Ta2Nb2CN3 (Cm, #8), Bi_Nb (next to 2 C and 4 N), 25% Bi
functional: r²SCAN
average DOS within approximately ±0.4 eV of the Fermi level: 0.336 states/eV per atom